First-principles data

Cl5P4S5Ta (space group P-1, triclinic) by r2SCAN+rVV10 => mean Bader basin volume (Ta) 11.0 Å³, mean Bader basin volume (P) 18.1 Å³, mean Bader basin volume (S) 27.3 Å³, mean Bader basin volume (Cl) 29.7 Å³
VIr5Ga4 (space group P4/mmm) by DFT-r2SCAN => mean Bader basin volume (V) 9.3 Å³, mean Bader basin volume (Ir) 18.1 Å³, mean Bader basin volume (Ga) 9.7 Å³
Ga2Si2Zr5 (space group Cmce, orthorhombic) by DFT-r2SCAN => mean Bader basin volume (Zr) 15.9 Å³, mean Bader basin volume (Ga) 25.1 Å³, mean Bader basin volume (Si) 22.1 Å³
Pt4RuTa5 (space group P4/mmm, tetragonal) by DFT-r2SCAN => mean Bader basin volume (Ta) 13.5 Å³, mean Bader basin volume (Ru) 16.8 Å³, mean Bader basin volume (Pt) 19.1 Å³
Heusler AlRu2Ti by DFT-r2SCAN => mean Bader basin volume (Ru) 20.4 Å³, mean Bader basin volume (Ti) 8.8 Å³, mean Bader basin volume (Al) 5.8 Å³
InPaSe3 (space group Cmcm, orthorhombic) by r2SCAN+rVV10 => mean Bader basin volume (In) 28.5 Å³, mean Bader basin volume (Pa) 20.2 Å³, mean Bader basin volume (Se) 33.3 Å³
O8Pb5Te (space group P2_1/c, monoclinic) by DFT-r2SCAN => mean Bader basin volume (Pb) 24.3 Å³, mean Bader basin volume (Te) 8.6 Å³, mean Bader basin volume (O) 14.2 Å³
Ba4NiO30Ta10 (space group C2, monoclinic) by r2SCAN+U => mean Bader basin volume (Ba) 22.7 Å³, mean Bader basin volume (Ni) 10.0 Å³, mean Bader basin volume (Ta) 9.0 Å³, mean Bader basin volume (O) 13.7 Å³
(Br5)(AsF6) (space group C2/c) by r2SCAN+rVV10 => mean Bader basin volume (As) 5.0 Å³, mean Bader basin volume (Br) 31.6 Å³, mean Bader basin volume (F) 15.4 Å³
C13H15FN2O2 (space group C2/c) by r2SCAN+rVV10 => mean Bader basin volume (C) 10.0 Å³, mean Bader basin volume (H) 4.5 Å³, mean Bader basin volume (O) 20.1 Å³, mean Bader basin volume (N) 15.4 Å³, mean Bader basin volume (F) 15.9 Å³
C13H21NO3 (space group P21) by r2SCAN+rVV10 => mean Bader basin volume (C) 7.8 Å³, mean Bader basin volume (H) 6.7 Å³, mean Bader basin volume (O) 16.2 Å³, mean Bader basin volume (N) 11.5 Å³
TiCoRuSn (space group F-43m) by DFT-r2SCAN => mean Bader basin volume (Ti) 9.7 Å³, mean Bader basin volume (Co) 13.6 Å³, mean Bader basin volume (Ru) 19.2 Å³, mean Bader basin volume (Sn) 16.7 Å³